DFT results

| Formula | Symmetry | Case | Theory | Remark | Result |
|---|---|---|---|---|---|
| Co₃NiSi₈ | P1̄ | point defect Ga_Si (next to 2 Co and 2 Ni), 1 in 24 | DFT-PBEsol | - | DOS within ~0.4 eV of EF 0.293 states/eV per atom |
| SrPd5 | P6/mmm | La substituting for Sr, 16.7% La | DFT-PBEsol | - | DOS within ~0.4 eV of EF 0.819 states/eV per atom |
| Sr₂RuNbO₆ | I4/m | neutral point defect Nb_Sr, 30-atom cell | DFT-PBE | - | DOS within ~0.4 eV of EF 0.224 states/eV per atom; net μ_spin per cell 0.000 Bohr magnetons; largest local spin magnetic moment μ_spin 0.000 Bohr magnetons |
| SnGeSi | P3m1 | In substituting for Ge (next to 1 Ge and 3 Sn), 1 in 8 | PBE+D3(BJ) | - | DOS within ~0.4 eV of EF 0.116 states/eV per atom |
| NbMoCo4 | F-43m | - | DFT (r2SCAN) | - | DOS within ~0.4 eV of EF 1.604 states/eV per atom |
| ZrTa3C4 | Pm-3m | neutral C vacancy (next to 6 Ta), 32-atom cell | AM05 | - | DOS within ~0.4 eV of EF 0.295 states/eV per atom |
| TaNb₂N₃ | P6̄m2 | - | DFT-PBEsol | - | DOS within ~0.4 eV of EF 0.108 states/eV per atom |
| Ni₃Cu₃Sn₂ | Pmm2 | point defect Pt_Cu (site 2 of 2), 1 in 12 | DFT (r2SCAN) | - | DOS within ~0.4 eV of EF 0.504 states/eV per atom |
| MgPtO₂ | R3̄m | - | optB88-vdW | - | DOS within ~0.4 eV of EF 0.730 states/eV per atom |
| cubic platinum dibismuthide | - | point defect Zn_Pt, 25% Zn | DFT (LDA) | - | DOS within ~0.4 eV of EF 0.515 states/eV per atom |
| WSiC₂ | P6₃mc | neutral point defect Wᵢ, 32-atom cell | DFT-PBE | - | DOS within ~0.4 eV of EF 0.387 states/eV per atom |
| CdI2-type FeBr2 | P-3m1 | Ag substituting for Fe, 25% Ag | rev-vdW-DF2 | - | DOS within ~0.4 eV of EF 0.854 states/eV per atom; spin polarization ratio near the Fermi energy -74.75 %; net μ_spin per cell 13 Bohr magnetons; largest local spin magnetic moment μ_spin 3.563 Bohr magnetons |
| In₂GaSeS₃ | P3m1 | - | r2SCAN+D3(BJ) | - | DOS within ~0.4 eV of EF 0.374 states/eV per atom |
| Na4Au2CSe | Amm2 | Te substituting for Se, 1 in 4 | DFT-PBEsol | doubtful | DOS within ~0.4 eV of EF 0.059 states/eV per atom |
| TaFe₃ | Fm3̄m | - | RPBE | - | DOS within ~0.4 eV of EF 0.650 states/eV per atom; spin polarization ratio near the Fermi energy 5.32 %; frequency of the highest optical mode at Γ in the computed cell 237.3 1/cm; largest local spin magnetic moment μ_spin 2.647 Bohr magnetons; mixing energy relative to Ta and Fe in the Im3̄m structure -103.6 meV/atom |
| BaFe2Al9 | P6/mmm | Co substituting for Fe, 1 in 4 | DFT-PBEsol | - | DOS within ~0.4 eV of EF 0.496 states/eV per atom |
| TaNbC₂ | P4/mmm | - | DFT-PBEsol | - | DOS within ~0.4 eV of EF 0.330 states/eV per atom; formation energy referenced to the Fm3̄m phases of TaC and NbC -3.398 meV/atom |
| Hf₂CN | R3̄m | neutral point defect V_Hf, 28-atom cell | DFT-PBE | - | DOS within ~0.4 eV of EF 0.154 states/eV per atom |
| Ta₃MoSe₅S₃ | - | free-standing 2D crystal | DFT-PBEsol | - | DOS within ~0.4 eV of EF 0.528 states/eV per atom; E_mix (reference: Mo₄Se₅S₃ and Ta₄Se₅S₃ sheets of the same type) 6.429 meV/atom |
| rutile WO2 | P42/mnm | N substituting for O, 25% N | DFT-PBEsol | - | DOS within ~0.4 eV of EF 0.427 states/eV per atom |
| Li2AuCd | Fm-3m | Hg substituting for Au, 12.5% Hg | DFT (r2SCAN) | - | DOS within ~0.4 eV of EF 0.284 states/eV per atom |
| InLiO | P4/mmm | - | DFT-PBEsol | - | DOS within ~0.4 eV of EF 0.156 states/eV per atom |
| Ta₆NbC₇ | Immm | - | r2SCAN+rVV10 | - | DOS within ~0.4 eV of EF 0.307 states/eV per atom |
| Mo₇W | Im3̄m | neutral point defect Mo_W, 32-atom cell | DFT (LDA) | - | DOS within ~0.4 eV of EF 0.624 states/eV per atom |
| zinc blende SnGe | - | - | AM05 | - | DOS within ~0.4 eV of EF 0.056 states/eV per atom |
| Cu5ZnS4Te2 | P3m1 | Bi substituting for Te (5-fold site), 1 in 6 | DFT-PBE | - | DOS within ~0.4 eV of EF 0.401 states/eV per atom |
| TiTaAl₆ | Cmmm | neutral point defect Ti_Al (site 3 of 3), under +1.5% of biaxial strain in the (001) plane ({110} on the underlying tetragonal axes), 32-atom cell | DFT-PBE | - | DOS within ~0.4 eV of EF 0.356 states/eV per atom |
| Hf₄Se₄Te₃S | P3m1 | - | PBE+D3(BJ) | - | DOS within ~0.4 eV of EF 0.188 states/eV per atom |
| LiTa₂S₄ | - | neutral point defect V_Ta in a sheet, 28-atom cell | RPBE | - | DOS within ~0.4 eV of EF 0.334 states/eV per atom |
| CaZn₂Sb₂ | P3̄m1 | point defect Te_Sb, 1 in 12 | LAK | - | DOS within ~0.4 eV of EF 0.166 states/eV per atom |
| Ti₃TaNbRu₅ | Pm | - | DFT (LDA) | - | DOS within ~0.4 eV of EF 0.912 states/eV per atom |
| Lu₃Pt₃InSn₂ | Amm2 | - | DFT (r2SCAN) | - | DOS within ~0.4 eV of EF 0.389 states/eV per atom; formation energy referenced to the P6̄2m phases of LuPtSn and LuPtIn -0.463 meV/atom |